DFT results

- crystalline InGaZnO$_4$ (R3m) containing 7.7×10²⁰ cm⁻³ of substitutional Pb on 6.25% of the In positions, crystal with Ga and Zn in separate layers, periodic array of neutral dopants, at the undoped r2SCAN lattice, site symmetry 3m: r²SCAN (remark: not checked against measurements) mean nearest-neighbor distance of Pb 2.312 Å, shortest nearest-neighbor distance of Pb 2.307 Å, longest nearest-neighbor distance of Pb 2.318 Å, displacement of Pb from the lattice site 0.08 Å, magnetic moment per dopant 0.93 μB, mean nearest-neighbor distance of the replaced atom in the undoped host 2.188 Å
- 4H-SiC (P63mc) with Pb on 2.78% of the Si sites (1.3×10²¹ cm⁻³), periodic array of neutral dopants, site beside 4 C (hexagonal), at the undoped r2SCAN lattice, site symmetry 3m: r²SCAN (remark: not checked against measurements; another form is close in energy, and other methods may prefer it) mean nearest-neighbor distance of Pb 2.139 Å, shortest nearest-neighbor distance of Pb 2.135 Å, longest nearest-neighbor distance of Pb 2.150 Å, displacement of Pb from the lattice site 0.02 Å, mean nearest-neighbor distance of the replaced atom in the undoped host 1.888 Å, mean linear lattice strain if the cell were freed 0.572 %